Calculated properties

formula & space group & method & result & experimental value \\
\hline
cubic P$_{6}$Pd$_{20}$Pm$_{3}$ & Fm$\bar{3}$m, cubic & r²SCAN, quasi-harmonic to first order & direction-averaged linear expansion coefficient α$_{L}$(300 K) computed with the r2SCAN functional 14.1 ×10⁻⁶ K⁻¹; r2SCAN average linear TEC in the range 300–1000 K 14.7 ×10⁻⁶ K⁻¹; r2SCAN Grüneisen parameter γ at 300 K 2.68; r2SCAN thermal pressure coefficient at 300 K 6.66 MPa/K & - \\
cubic Al$_{16}$Sb$_{15}$Te & I$\bar{4}$3m, cubic & r²SCAN, quasi-harmonic to first order & direction-averaged linear expansion coefficient α$_{L}$(300 K) computed with the r2SCAN functional 5.4 ×10⁻⁶ K⁻¹; r2SCAN average linear TEC in the range 300–1000 K 6.2 ×10⁻⁶ K⁻¹; r2SCAN Grüneisen parameter γ at 300 K 0.65; r2SCAN thermal pressure coefficient at 300 K 0.84 MPa/K & - \\
monoclinic B$_{3}$O$_{6}$Tb & C2/c, monoclinic & r²SCAN, quasi-harmonic to first order & direction-averaged linear expansion coefficient α$_{L}$(300 K) computed with the r2SCAN functional 8.2 ×10⁻⁶ K⁻¹; r2SCAN average linear TEC in the range 300–1000 K 9.6 ×10⁻⁶ K⁻¹; r2SCAN Grüneisen parameter γ at 300 K 1.18; r2SCAN thermal pressure coefficient at 300 K 2.86 MPa/K; coefficient of thermal expansion α$_{a}$ in the a direction at 300 K calculated with r2SCAN 1.5 ×10⁻⁶ K⁻¹; axial thermal expansivity along b at T = 300 K from r²SCAN 9.1 ×10⁻⁶ K⁻¹ & - \\
tetragonal ordered Mg$_{0.8}$Cd$_{0.2}$S & I4/m, tetragonal & r²SCAN, quasi-harmonic to first order & direction-averaged linear expansion coefficient α$_{L}$(300 K) computed with the r2SCAN functional 15.9 ×10⁻⁶ K⁻¹; r2SCAN average linear TEC in the range 300–1000 K 16.9 ×10⁻⁶ K⁻¹; r2SCAN Grüneisen parameter γ at 300 K 1.80; r2SCAN thermal pressure coefficient at 300 K 3.72 MPa/K & - \\
hexagonal AlInO$_{3}$ & P6$_{3}$/mmc, hexagonal & r²SCAN+rVV10, quasi-harmonic to first order & direction-averaged linear expansion coefficient α$_{L}$(300 K) computed with the r2SCAN functional 5.0 ×10⁻⁶ K⁻¹; r2SCAN average linear TEC in the range 300–1000 K 6.7 ×10⁻⁶ K⁻¹; r2SCAN Grüneisen parameter γ at 300 K 1.13; r2SCAN thermal pressure coefficient at 300 K 3.11 MPa/K & - \\
Al & Fm-3m & r²SCAN, quasi-harmonic to first order & direction-averaged linear expansion coefficient α$_{L}$(300 K) computed with the r2SCAN functional 17.0 ×10⁻⁶ K⁻¹; r2SCAN average linear TEC in the range 300–1000 K 18.5 ×10⁻⁶ K⁻¹; r2SCAN Grüneisen parameter γ at 300 K 1.94; r2SCAN thermal pressure coefficient at 300 K 4.56 MPa/K & linear thermal expansion coefficient = 24 10⁻⁶/K (fcc), Grüneisen parameter = 2.17 (298 K, from thermal expansion data) \\
rhombohedral BeHfO$_{3}$ & R$\bar{3}$c, rhombohedral & r²SCAN, quasi-harmonic to first order & direction-averaged linear expansion coefficient α$_{L}$(300 K) computed with the r2SCAN functional 2.7 ×10⁻⁶ K⁻¹; r2SCAN average linear TEC in the range 300–1000 K 4.0 ×10⁻⁶ K⁻¹; r2SCAN Grüneisen parameter γ at 300 K 0.63; r2SCAN thermal pressure coefficient at 300 K 1.69 MPa/K & - \\
L12 CrNi3 & Pm-3m & r²SCAN, quasi-harmonic to first order & direction-averaged linear expansion coefficient α$_{L}$(300 K) computed with the r2SCAN functional 11.5 ×10⁻⁶ K⁻¹; r2SCAN average linear TEC in the range 300–1000 K 12.4 ×10⁻⁶ K⁻¹; r2SCAN Grüneisen parameter γ at 300 K 1.81; r2SCAN thermal pressure coefficient at 300 K 6.43 MPa/K & - \\
tetragonal AlFeN$_{2}$ & P$\bar{4}$m2, tetragonal & r²SCAN, quasi-harmonic to first order & direction-averaged linear expansion coefficient α$_{L}$(300 K) computed with the r2SCAN functional 2.8 ×10⁻⁶ K⁻¹; r2SCAN average linear TEC in the range 300–1000 K 4.4 ×10⁻⁶ K⁻¹; r2SCAN Grüneisen parameter γ at 300 K 0.60; r2SCAN thermal pressure coefficient at 300 K 1.57 MPa/K & - \\
orthorhombic B$_{2}$CoFe & Pmc2$_{1}$, orthorhombic & r²SCAN, quasi-harmonic to first order & direction-averaged linear expansion coefficient α$_{L}$(300 K) computed with the r2SCAN functional 8.9 ×10⁻⁶ K⁻¹; r2SCAN average linear TEC in the range 300–1000 K 11.0 ×10⁻⁶ K⁻¹; r2SCAN Grüneisen parameter γ at 300 K 1.79; r2SCAN thermal pressure coefficient at 300 K 6.94 MPa/K & - \\
orthorhombic LaO$_{4}$Ta & - & r²SCAN, quasi-harmonic to first order & direction-averaged linear expansion coefficient α$_{L}$(300 K) computed with the r2SCAN functional 5.2 ×10⁻⁶ K⁻¹; r2SCAN average linear TEC in the range 300–1000 K 6.2 ×10⁻⁶ K⁻¹; r2SCAN Grüneisen parameter γ at 300 K 0.81; r2SCAN thermal pressure coefficient at 300 K 1.93 MPa/K; coefficient of thermal expansion α$_{a}$ in the a direction at 300 K calculated with r2SCAN 2.2 ×10⁻⁶ K⁻¹; axial thermal expansivity along b at T = 300 K from r²SCAN 11.6 ×10⁻⁶ K⁻¹ & LaO4Ta (layered perovskite): linear thermal expansion coefficient = 5.33 10⁻⁶/K (dilatometry) \\
orthorhombic Ge$_{4}$Nd$_{4}$PbSnZn$_{12}$ & Pmm2, orthorhombic & r²SCAN, quasi-harmonic to first order & direction-averaged linear expansion coefficient α$_{L}$(300 K) computed with the r2SCAN functional 19.5 ×10⁻⁶ K⁻¹; r2SCAN Grüneisen parameter γ at 300 K 2.22; r2SCAN thermal pressure coefficient at 300 K 4.53 MPa/K & - \\
BaLa4Si3O13 & P63 & r²SCAN, quasi-harmonic to first order & direction-averaged linear expansion coefficient α$_{L}$(300 K) computed with the r2SCAN functional 8.0 ×10⁻⁶ K⁻¹; r2SCAN average linear TEC in the range 300–1000 K 9.0 ×10⁻⁶ K⁻¹; r2SCAN Grüneisen parameter γ at 300 K 1.35; r2SCAN thermal pressure coefficient at 300 K 2.85 MPa/K & - \\
orthorhombic Cl$_{4}$MgNaRb & Pnma, orthorhombic & r²SCAN, quasi-harmonic to first order & direction-averaged linear expansion coefficient α$_{L}$(300 K) computed with the r2SCAN functional 33.4 ×10⁻⁶ K⁻¹; r2SCAN Grüneisen parameter γ at 300 K 1.12; r2SCAN thermal pressure coefficient at 300 K 1.36 MPa/K & - \\
rhombohedral CuLuO$_{2}$ & R$\bar{3}$m, rhombohedral & r²SCAN, quasi-harmonic to first order & direction-averaged linear expansion coefficient α$_{L}$(300 K) computed with the r2SCAN functional 2.0 ×10⁻⁶ K⁻¹; r2SCAN average linear TEC in the range 300–1000 K 3.1 ×10⁻⁶ K⁻¹; r2SCAN Grüneisen parameter γ at 300 K 0.33; r2SCAN thermal pressure coefficient at 300 K 0.77 MPa/K; coefficient of thermal expansion α$_{a}$ in the a direction at 300 K calculated with r2SCAN 3.6 ×10⁻⁶ K⁻¹; axial thermal expansivity along b at T = 300 K from r²SCAN 3.6 ×10⁻⁶ K⁻¹ & - \\
cubic As$_{6}$PdTc & Pn$\bar{3}$, cubic & r²SCAN, quasi-harmonic to first order & direction-averaged linear expansion coefficient α$_{L}$(300 K) computed with the r2SCAN functional 7.8 ×10⁻⁶ K⁻¹; r2SCAN average linear TEC in the range 300–1000 K 8.4 ×10⁻⁶ K⁻¹; r2SCAN Grüneisen parameter γ at 300 K 1.35; r2SCAN thermal pressure coefficient at 300 K 2.67 MPa/K & - \\
Pt2HfO6 & P-31m & r²SCAN, quasi-harmonic to first order & direction-averaged linear expansion coefficient α$_{L}$(300 K) computed with the r2SCAN functional 3.8 ×10⁻⁶ K⁻¹; r2SCAN average linear TEC in the range 300–1000 K 5.1 ×10⁻⁶ K⁻¹; r2SCAN Grüneisen parameter γ at 300 K 0.94; r2SCAN thermal pressure coefficient at 300 K 2.47 MPa/K & - \\
C-type O$_{3}$Y$_{2}$ & - & r²SCAN, quasi-harmonic to first order & direction-averaged linear expansion coefficient α$_{L}$(300 K) computed with the r2SCAN functional 6.5 ×10⁻⁶ K⁻¹; r2SCAN average linear TEC in the range 300–1000 K 7.7 ×10⁻⁶ K⁻¹; r2SCAN Grüneisen parameter γ at 300 K 1.27; r2SCAN thermal pressure coefficient at 300 K 2.85 MPa/K & linear thermal expansion coefficient = 8.1 10⁻⁶/K (C-type rare earth, 298 to 933 K, approximate common value for several sesquioxides), Grüneisen parameter = 1.164 (cubic, polycrystal, 298 K, resonance) \\
tetragonal B$_{8}$Si$_{2}$Y$_{5}$ & P4/mbm, tetragonal & r²SCAN, quasi-harmonic to first order & direction-averaged linear expansion coefficient α$_{L}$(300 K) computed with the r2SCAN functional 7.3 ×10⁻⁶ K⁻¹; r2SCAN average linear TEC in the range 300–1000 K 8.7 ×10⁻⁶ K⁻¹; r2SCAN Grüneisen parameter γ at 300 K 1.27; r2SCAN thermal pressure coefficient at 300 K 2.68 MPa/K & - \\
BeGaBO4 & I212121 & r²SCAN, quasi-harmonic to first order & direction-averaged linear expansion coefficient α$_{L}$(300 K) computed with the r2SCAN functional 3.2 ×10⁻⁶ K⁻¹; r2SCAN average linear TEC in the range 300–1000 K 5.6 ×10⁻⁶ K⁻¹; r2SCAN Grüneisen parameter γ at 300 K 0.67; r2SCAN thermal pressure coefficient at 300 K 1.92 MPa/K & - \\
orthorhombic Ag$_{4}$Zn & Pnma, orthorhombic & r²SCAN, quasi-harmonic to first order & direction-averaged linear expansion coefficient α$_{L}$(300 K) computed with the r2SCAN functional 21.5 ×10⁻⁶ K⁻¹; r2SCAN Grüneisen parameter γ at 300 K 2.68; r2SCAN thermal pressure coefficient at 300 K 6.54 MPa/K & - \\
trigonal AlBe$_{3}$CuO$_{5}$ & P3m1, trigonal & r²SCAN, quasi-harmonic to first order & direction-averaged linear expansion coefficient α$_{L}$(300 K) computed with the r2SCAN functional 5.2 ×10⁻⁶ K⁻¹; r2SCAN average linear TEC in the range 300–1000 K 7.9 ×10⁻⁶ K⁻¹; r2SCAN Grüneisen parameter γ at 300 K 1.02; r2SCAN thermal pressure coefficient at 300 K 3.13 MPa/K & - \\
Li3Pd2Tl4 & P-3m1 & r²SCAN, quasi-harmonic to first order & direction-averaged linear expansion coefficient α$_{L}$(300 K) computed with the r2SCAN functional 30.7 ×10⁻⁶ K⁻¹; r2SCAN Grüneisen parameter γ at 300 K 2.46; r2SCAN thermal pressure coefficient at 300 K 5.13 MPa/K & - \\
rhombohedral NiOs$_{3}$Sc$_{2}$ & R$\bar{3}$m, rhombohedral & r²SCAN, quasi-harmonic to first order & direction-averaged linear expansion coefficient α$_{L}$(300 K) computed with the r2SCAN functional 7.1 ×10⁻⁶ K⁻¹; r2SCAN average linear TEC in the range 300–1000 K 7.5 ×10⁻⁶ K⁻¹; r2SCAN Grüneisen parameter γ at 300 K 1.86; r2SCAN thermal pressure coefficient at 300 K 4.67 MPa/K & - \\